Si(111) with one H on each top Si atom, etch step (*Si)GeH3 + HCl(g) → *SiH + GeH3Cl(g) (HCl breaking the last Ge-Si back bond), cell area 1.15 nm²
functional: ωB97M-V//r²SCAN+rVV10 with a CCSD(T) cluster correction
remark: not checked against measurements
adsorption energy before reaction (negative if bound): -0.15 eV
energy of the separated products relative to the separated reactants: -0.14 eV
reaction energy before product desorption, relative to the separated reactants: -0.31 eV
energy to desorb the gaseous product: 0.17 eV

α-cristobalite SiO2(101) with 4.9 single silanols per nm², etch step (*O)3SiF + HBr(g) → (*O)2SiBrF + *OH (HBr breaking the Si-O back bond), 1.63 nm² cell
functional: RPBE//r²SCAN+rVV10
remark: not checked against measurements
reactant adsorption energy (negative if bound): -0.05 eV
reaction energy ΔEr (product relative to isolated reactants): 1.42 eV
reaction energy at the most favourable site found (product relative to separated reactants): 0.65 eV